Simulation summary

We ran DFT (r2SCAN) on Nb3SnB2 (P6_3/mmc, no. 194) and found that its calculated band gap with spin-orbit coupling is 0.00 eV.
We ran r2SCAN+rVV10 on Mn2V3Te8 (C2/m, no. 12) and found that its calculated band gap with spin-orbit coupling is 0.00 eV.
We ran hybrid DFT (HSE06) on YbCuBi (P63mc) and found that its calculated band gap with spin-orbit coupling is 0.00 eV.
We ran DFT (r2SCAN) on Ti6TaAl5 (Cmmm, no. 65) and found that its calculated band gap with spin-orbit coupling is 0.00 eV.
We ran DFT (r2SCAN) on La3Pt8Cu (R3m) and found that its calculated band gap with spin-orbit coupling is 0.00 eV.
We ran r2SCAN+rVV10 on Ta4Ni3Te16 (C2/m, no. 12) and found that its calculated band gap with spin-orbit coupling is 0.00 eV.
When Ca5GeBr12 (C2/m, no. 12) is calculated with hybrid DFT (HSE06), the calculated band gap with spin-orbit coupling is 4.46 eV.
We ran hybrid DFT (HSE06) on La4GeSb2Se (P2/m) and found that its calculated band gap with spin-orbit coupling is 0.00 eV.